Simulation summary

Compound, Case, Functional, Remark, "Outward translational energy of desorbed HfS2 (estimated, 21.3 eV recoil) [eV]", "Outward translational energy of desorbed HfS3 (estimated, 25.1 eV recoil) [eV]"
"reconstructed m-HfO2(001), clean until 11.4 O per nm² were replaced by S", "recoil ejection of Hf from the surface, outward kick perpendicular to the surface on the Hf atom (2 Hf-O plus 5 Hf-S surface bonds, 1.36 Å below the top atom), 1.06 nm² supercell at 0 K", r2SCAN molecular dynamics, not checked against measurements, 0.35, 5.26